Calculated properties

Crystal & Case & Functional & Remark & Shift in the gas-referenced energy maximum of the proposed path relative to the clean surface [eV] \\
\hline
N$_{2}$H$_{4}$* dissociation to 2 NH$_{2}$* on the Mo(321) surface covered with 1.2 C$_{6}$H$_{6}$ per nm² & 1.67 nm² of surface per periodic cell & optB88-vdW//rev-vdW-DF2 & the same calculation in rev-vdW-DF2 missed its lab check on clean surfaces' barriers; no saddle was found on the path; the clean surface's cell may differ in width & 0.05 \\
the reaction Ni(CO)4* → Ni(CO)3* + CO* on Al/Ni-terminated NiAl(110) precovered with 2.1 C2H5 per nm² & 0.94 nm² cell & RPBE//rev-vdW-DF2 & the clean surface was searched harder than the layer; no saddle was found on the path; the clean surface's value is doubtful; the top lies below the separated reactants or products & 0.48 \\
surface reaction Si$_{2}$H$_{6}$_ad → SiH$_{3}$SiH$_{2}$_ad + H_ad on Si-terminated TaSi$_{2}$(10-12) in the presence of 9.2 coadsorbed Cl per nm² & 1.53 nm² of surface per periodic cell & rev-vdW-DF2 & this method missed its lab check on clean surfaces' barriers; the layer has a lower arrangement that the search missed; the surface itself rearranges; counts from the reactant's rearranged layer; the top may be too high, as its layer is in a higher form than the reactant's; may include a further rebuilding of the surface; the layer is metastable; no saddle was found on the path; it binds differently on the clean surface; the clean surface's value is doubtful & 2.50 \\
the reaction TaI5* → TaI4* + I* on Al-terminated Al3Ta(110) precovered with 5.7 I per nm² & 1.4 nm² cell & r2SCAN+rVV10//rev-vdW-DF2 & the same calculation in rev-vdW-DF2 missed its lab check on clean surfaces' barriers; the layer rearranges into a higher form than its reference, and a lower one may exist; no saddle was found on the path; it binds differently on the clean surface & 2.39 \\